Task: estimate the DFT (r2SCAN) result for FeAuO [Cm, monoclinic].
Answer: states at the Fermi level per eV per atom of its element (Fe 3d) 1.07, states at the Fermi level per eV per atom of its element (Au 5d) 0.075 and states at the Fermi level per eV per atom of its element (O 2p) 0.10